Calculations on the In2SbBi (11-20) surface in R3m (9.5 Å film) with PBE yield an E_vac − E_CBM of 3.95 eV.